crystal & functional & remark & result \\
\hline
GaP(100) with a Ca overlayer & r2SCAN with HSE06 band edges & this method failed a lab check: a barrier's change between two contacts on one III–V crystal; this method failed a lab check: a barrier's change between two nitrides or other such compounds on Si or Ge & electron barrier height 0.696 eV; hole barrier height 1.54 eV \\
Sr-terminated orthorhombic perovskite-structured SrHfO$_{3}$(101) covered by Ni(001) & r2SCAN+rVV10 with HSE06 band edges & - & electron barrier height 2.58 eV \\
monolayer GaSe on NbN(100) & r2SCAN+rVV10 with HSE06 band edges & this method failed a lab check: a barrier's change between two contacts, against spectra & electron barrier height 0.320 eV; hole barrier height 2.67 eV \\
Ir(001) on NaTaO3(120) (orthorhombic perovskite structure) & r2SCAN+rVV10 with HSE06 band edges & - & electron barrier height 0.573 eV \\
Cd$_{2}$SeTe(001) with a Rh overlayer & r2SCAN with HSE06 band edges & this method failed a lab check: a barrier's change between two contacts on one III–V crystal; this method failed a lab check: a barrier's change between two nitrides or other such compounds on Si or Ge & electron barrier height 0.222 eV; hole barrier height 0.874 eV \\
CuSe$_{2}$(010) (Pnnm) on top of ZnS(100) (F$\bar{4}$3m) & r2SCAN+rVV10 with HSE06 band edges & this method failed a lab check: a barrier's change between two metals on one substrate & electron barrier height 2.87 eV; hole barrier height 0.536 eV \\
BAs(110) with an Au overlayer & r2SCAN with HSE06 band edges & this method failed a lab check: a barrier's change between two contacts on one III–V crystal; this method failed a lab check: a barrier's change between two nitrides or other such compounds on Si or Ge & electron barrier height 1.30 eV; hole barrier height 0.464 eV \\
TiC(100) (Fm$\bar{3}$m) on top of MgO(100) (Fm$\bar{3}$m) & r2SCAN+rVV10 with HSE06 band edges & this method failed a lab check: a barrier's change between two metals on one substrate & electron barrier height 3.27 eV; hole barrier height 3.43 eV \\